Simulation summary

amorphous InGaZnO_x (In/Ga/Zn molar ratio 1/4/1), O atom (bonded to 2 In and 1 Ga; 3.91 Å from the defect) at interstitial H (charge -1; as H on metal; nearest metals Zn at 1.8 Å, In at 1.9 Å, Ga at 2.9 Å, Zn at 2.9 Å and In at 3.1 Å) | r2SCAN (remark: such values missed their lab check; a learned potential made the glass; usually not the lowest form at this charge) | NQCC C_Q for ¹⁷O 5.35 MHz | asymmetry parameter of the nuclear quadrupole interaction 0.52
Al₃Cu₂ in P3̄m1, trigonal, free-standing (101̄0) slab, 0.43 nm thick,, 4 atomic layers, both faces Al-terminated | RPBE on rescaled r²SCAN geometries (remark: not checked against measurements) | energy ΔE above the bulk crystal at T = 0 K with Al metal as the reservoir for atoms in excess of stoichiometry 0.475 eV atom⁻¹ | nominal-area surface energy γ (0 K, excess atoms at the chemical potential of bulk Al metal) 1.07 J/m²
gaseous W(CO)5(NMe3), name: pentacarbonyl(trimethylamine)tungsten | ωB97M-V//ωB97X-D3(BJ) | C 2p contribution to the orbital occupied by the extra electron at the optimized anion geometry 55 % | O 2p contribution to the orbital occupied by the extra electron at the optimized anion geometry 23 % | W 5d contribution to the orbital occupied by the extra electron at the optimized anion geometry 9 % | added-electron orbital character not attributable to occupied free-atom shells (geometry-optimized anion) 6 % | root-mean-square orbital radius r_rms of the excess electron (relaxed anion) 2.5 Å
hexagonal GeO₂, yttrium–yttrium complex (Y_Ge–Y_Ge), charge -1, spin 1/2, about C1 symmetry, nucleus: O with 2 Ge at 1.73 to 1.80 Å, 2.53 Å from the atom with the most spin | DD-PBE0 on HSE06 geometries (remark: this charge is never the stable one) | isotropic ¹⁷O HFCC 3.31 MHz | ¹⁷O dipolar hyperfine coupling T (A∥ = a_iso + 2T) -7.90 MHz | C_Q(¹⁷O) -7.48 MHz | spin density integrated over the atom's Voronoi cell 0.038 electrons
gas-phase dissociative ionization e⁻ + BMe2(CH2Ph) → BMe(CH2Ph) + CH3⁺ + 2 e⁻ | B2GP-PLYP-D3(BJ)//ωB97X-D3(BJ) (remark: not checked against measurements) | 0 K thermochemical threshold energy 14.12 eV
Mo₃Si in Pm3̄n, cubic, Cr3Si-type structure, in shear on (001) along [010], other stresses relaxed | RPBE | shear force per unit deformed area at 1.4% shear strain 1.49 GPa | shear force per unit deformed area at 3.5% shear strain 3.74 GPa | shear force per unit deformed area at 7% shear strain 7.42 GPa | shear force per unit deformed area at 10.5% shear strain 10.9 GPa | shear force per unit deformed area at 14% shear strain 14.0 GPa | shear force per unit deformed area at 17.5% shear strain 16.5 GPa
gaseous Mn(SiH3)(CO)4⁺, doublet, rearranged, cation of: tetracarbonyl(silyl)manganese | ωB97M-V//ωB97X-D3(BJ) | electronic energy of the S = 3/2 state relative to the S = 1/2 state 0.43 eV
amorphous Ga-Zn oxide (Ga:Zn = 1:5), Ga atom (bonded to 4 O at 1.80 to 1.90 Å), defect-free, quenched sample 6 | LAK on r²SCAN geometries (remark: such values missed their lab check; a learned potential made the glass) | ⁷¹Ga NMR quadrupolar coupling parameter C_Q 18.4 MHz
In-Zn-O in the amorphous phase (In:Zn at. ratio 1:1), In atom (bonded to 7 O at 2.21 to 2.36 Å), defect-free, quenched sample 7 | LAK on r²SCAN geometries (remark: such values missed their lab check, which had only other elements; a learned potential made the glass) | nuclear quadrupole interaction constant C_Q(¹¹⁵In) 125 MHz
hydroxylated α-cristobalite SiO₂(101) (single silanols, 4.9 OH/nm²), C atom (in C4H9O2Sb; bonded to 3 H and C; one of 2 alike) of the adsorbed product of the step O-Sb(OEt)2* + H → O-Sb(OEt)(OCHMe)* + H2 (earlier: Sb(OEt)3 binds at O-H and loses OEt as EtOH), coverage 0.61 per nm² | r²SCAN+rVV10 (remark: the product may have lower forms) | distance from C to its nearest bonded H neighbour 1.09 Å | largest bonded C–H distance 1.10 Å | bonded C–C distance 1.48 Å | vertical offset Δz from the highest non-H atom of the pre-adsorption surface 2.2 Å
AlN in F4̄3m, cubic, in tension along [110], other stresses relaxed | r2SCAN | lowest phonon frequency at 17.5% tensile strain (small-supercell wavevectors, translational modes excluded, negative if imaginary) 6.30 THz
amorphous InGaZnO_x (In/Ga/Zn molar ratio 3/2/1), H atom (neighbours Ga at 1.57 Å (which has 3 O), Zn at 1.82 Å (4 O); nearest O at 2.29 and 2.56 Å) at interstitial H (charge -1; as H on metal; nearest metals Ga at 1.6 Å, Zn at 1.8 Å, Ga at 2.9 Å, Ga at 3.2 Å and In at 3.4 Å) | HSE06 on r²SCAN geometries (remark: such values missed their lab check, which had only other elements; a learned potential made the glass; usually not the lowest form at this charge) | C_Q(²H) 0.079 MHz | asymmetry parameter of the nuclear quadrupole interaction 0.32